Compound; Space group; Case; Theory; Remark; Result
Tl2MgRh3O8; P63/mmc; (0001) surface; RPBE; relaxed again to a c axis 6% longer than its try's; adsorption energy of atomic oxygen at the GGA-RPBE level 3.20 eV
Gd2Bi4O9; Ibam; -; DFT (r2SCAN); -; "density ρ 8.31 g cm⁻³; energy relative to competing phases 38 meV atom⁻¹; crystal binding energy relative to isolated atoms 4.94 eV atom⁻¹"
TlMoSe2; P63/mmc; -; r2SCAN+rVV10; -; enthalpy of formation -0.52 eV atom⁻¹
CsBa4LaSi6; Pmmn; -; r2SCAN+rVV10; -; "density ρ 4.42 g cm⁻³; energy relative to competing phases 59 meV atom⁻¹; crystal binding energy relative to isolated atoms 4.06 eV atom⁻¹; N(EF) 0.26 per eV per atom"
AuSnAsTe; R3m; -; r2SCAN+rVV10; -; enthalpy of formation -0.01 eV atom⁻¹
Dy2Se2S; Immm; -; r2SCAN+rVV10; -; volume per atom 27.2 Å3/atom
Ge2MoN4; Imma; -; DFT (r2SCAN); -; "maximum on-site magnetic moment 0.73 μB; μ0M 0.00 T; abs((N_↑ − N_↓)/(N_↑ + N_↓)) at EF 0.00 %; E(lowest non-FM order) − E(FM) -51 meV per magnetic atom"
ScMo2O6; P21; -; r2SCAN+U; -; enthalpy of formation -2.53 eV atom⁻¹
Mg4Se3S; P-43m; -; r2SCAN+rVV10; -; magnetization M 0.00 μB per atom
GeH2TeO6; P1; -; r2SCAN+D4; -; magnetization M 0.00 μB per atom
Al3SbBr6; P21; -; DFT (r2SCAN); -; magnetization M 0.00 μB per atom
Mg3Al2N4; P63/mmc; F on N's site; the study of a defect (r2SCAN, against HSE06's band edges); -; defect formation energy E_f (EF at midgap, most favorable chemical potentials) 0.14 eV
Ta2GeB2; Pmmn; -; DFT (r2SCAN); -; magnetization M 0.00 μB per atom
La6NbO12; R-3; -; DFT (PBEsol); -; "shear modulus of elasticity 45 GPa; elastic modulus 122 GPa"
Ag2ZnO4; Fddd; -; DFT (r2SCAN); -; volume per atom 13.2 Å3/atom
KCu7S4; P1; -; DFT (r2SCAN); -; "density ρ 5.21 g cm⁻³; energy relative to competing phases 27 meV atom⁻¹; crystal binding energy relative to isolated atoms 3.71 eV atom⁻¹"
Ba2CaWO6(110) surface; Fm-3m; -; DFT (r2SCAN); -; VBM depth below vacuum 5.29 eV
Cs2WO(O2)F4; Cc; -; r2SCAN+rVV10; -; "density ρ 5.43 g cm⁻³; energy relative to competing phases 67 meV atom⁻¹; crystal binding energy relative to isolated atoms 4.80 eV atom⁻¹"
Sr2Pb5Cu2S8; Cccm; -; hybrid DFT (HSE06); -; calculated lowest direct bandgap 1.70 eV
Tm13Te20; P2/m; -; DFT (r2SCAN); -; volume per atom 34.0 Å3/atom
Y2Bi4S9; C2/m; -; HSE06+D3; -; magnetization M 0.00 μB per atom
LiSrCdAsS; P-3m1; -; r2SCAN+rVV10; -; magnetization M 0.00 μB per atom
Ba3Sr4O7(107) surface; Immm; -; the study of adsorption in HSE06+D4 (starting from r2SCAN's structures); -; adsorption energy ΔE_F calculated with HSE06+D4 0.61 eV
Th2(CN2)N2; P-3m1; -; hybrid DFT (HSE06); -; calculated band-gap energy 3.11 eV
Y2Pd3H9; P6/mmm; -; DFT (r2SCAN); -; "shear modulus of elasticity 16 GPa; elastic modulus 45 GPa"
PdSn(102) surface; Pnma; -; DFT (r2SCAN); -; WF 4.40 eV
Tl3VO4; P63; -; DFT (r2SCAN); -; "density ρ 7.02 g cm⁻³; energy relative to competing phases -42 meV atom⁻¹; crystal binding energy relative to isolated atoms 4.47 eV atom⁻¹"
TiTa2Au2C2(0001) surface; R-3m; -; DFT (r2SCAN); -; surface energy 1.12 J/m2
CaSnS2; R-3m; -; HSE06+D3; -; "calculated lowest direct bandgap 1.73 eV; calculated band-gap energy (incl. SOC) 1.69 eV; density ρ 3.99 g cm⁻³; energy relative to competing phases 101 meV atom⁻¹"
NaTa2In; P4/nmm; -; DFT (PBEsol); -; bulk modulus B0 41 GPa
YHfN2; R-3m; -; DFT (PBEsol); -; "density ρ 9.72 g cm⁻³; energy relative to competing phases -19 meV atom⁻¹; N(EF) 0.22 per eV per atom"
CuAlO2(110) surface; P41212; -; DFT (r2SCAN); -; VBM depth below vacuum 5.74 eV